Computed values

Rb2NaAsF6 (Fm-3m) by r²SCAN with spin–orbit coupling → valence-band spin splitting Δ_v 0.00 meV, valence-band spin-splitting coefficient α 0.00 eV Å, CB spin splitting 0.00 meV, coefficient α of the linear-in-k spin splitting in the conduction band 0.00 eV Å
Fr(NH3)NH2 (Pnma) by r²SCAN with spin–orbit coupling → valence-band spin splitting Δ_v 0.00 meV, valence-band spin-splitting coefficient α 0.00 eV Å, CB spin splitting 0.00 meV, coefficient α of the linear-in-k spin splitting in the conduction band 0.00 eV Å
ZrNF (R-3m) by r²SCAN with spin–orbit coupling → valence-band spin splitting Δ_v 0.00 meV, valence-band spin-splitting coefficient α 0.00 eV Å, CB spin splitting 0.00 meV, coefficient α of the linear-in-k spin splitting in the conduction band 0.00 eV Å
C13H17FO2 (C2) by r²SCAN with spin–orbit coupling → valence-band spin splitting Δ_v 0.00 meV, CB spin splitting 0.00 meV